| crystal | system | theory | remark | result |
|---|---|---|---|---|
| gas-phase reaction Ru(PhEt)(chd) → Ru(chd) + PhEt | PhEt: ethylbenzene, chd: 1,3-cyclohexadiene | CCSD(T)//PBE0-D3(BJ) | not checked against measurements | reaction enthalpy at 298 K 339.4 kJ/mol |
| bimolecular gas-phase addition step NH3 + OsO4 → OsO2(NH2O)(OH) | - | PBE0-D3(BJ)//ωB97X-D3(BJ) | not checked against measurements | reaction enthalpy at 298 K 85.1 kJ/mol |
| the gas-phase reaction SiH3(nPr) → SiH4 + propene | - | ωB97M(2)//PBE0-D3(BJ) | not checked against measurements | reaction enthalpy at 298 K 112.9 kJ/mol |
| gas-phase reaction AlH(CH3)I → AlHI + CH3 | - | r2SCAN-D4//PBE0-D3(BJ) | not checked against measurements | reaction enthalpy at 298 K 312.8 kJ/mol |
| gas-phase ligand exchange IrCp(CO)2 + AlCl3 → IrCl(CO)2 + AlCpCl2 | - | CCSD(T)//ωB97X-D3(BJ) | not checked against measurements | reaction enthalpy at 298 K 171.1 kJ/mol |
| the gas-phase addition MoO2F2 + Si2H6 → Mo(SiH3O)2F2 | - | ωB97M-V//ωB97X-D3(BJ) | not checked against measurements | reaction enthalpy at 298 K -154.7 kJ/mol; Gibbs energy of reaction at 100 °C and 1 bar -108.1 kJ/mol; Gibbs energy of reaction at 200 °C and 1 bar -93.6 kJ/mol; Gibbs energy of reaction at 300 °C and 1 bar -78.8 kJ/mol; Gibbs energy of reaction at 400 °C and 1 bar -63.9 kJ/mol |
| the gas-phase silylation TaCl5 + SiH2Cl2 → Ta(SiHCl2)Cl4 + HCl | - | r2SCAN-D4//ωB97X-D3(BJ) | not checked against measurements | reaction enthalpy at 298 K 123.8 kJ/mol |
| abstraction MoO2Br2(g) + CH3(g) → MoO2Br(g) + CH3Br(g) | - | ωB97M-V//ωB97X-D3(BJ) | this method missed its lab check on transition metals' reaction enthalpies | reaction enthalpy at 298 K 40.0 kJ/mol; Gibbs energy of reaction at 100 °C and 1 bar 31.1 kJ/mol; Gibbs energy of reaction at 200 °C and 1 bar 29.1 kJ/mol; Gibbs energy of reaction at 300 °C and 1 bar 27.4 kJ/mol; Gibbs energy of reaction at 400 °C and 1 bar 25.8 kJ/mol |
| the gas-phase ligand exchange BCl3 + SiH(CH3)3 → BHCl2 + SiCl(CH3)3 | - | PW6B95-D3(BJ)//ωB97X-D3(BJ) | not checked against measurements | reaction enthalpy at 298 K -40.3 kJ/mol |
| gas-phase reaction WCl5 + SiH4 → WHCl4 + SiH3Cl | - | r2SCAN-D4//PBE0-D3(BJ) | not checked against measurements; spin-orbit coupling is treated only roughly | reaction enthalpy at 298 K 12.5 kJ/mol |
| gas-phase reaction Al(CH3CH2CH2CH2)(CH3)2 → Al(C2H5)(CH3)2 + C2H4 | - | PBE0-D3(BJ) | not checked against measurements | reaction enthalpy at 298 K 119.4 kJ/mol; reaction entropy at 298 K and 1 bar 178 J/(mol K) |
| SiH(CH3)3 + SiH2Cl2 → SiHCl(CH3)2 + SiH2ClCH3 (gas-phase ligand exchange) | - | r2SCAN-D4//ωB97X-D3(BJ) | not checked against measurements | reaction enthalpy at 298 K -20.5 kJ/mol |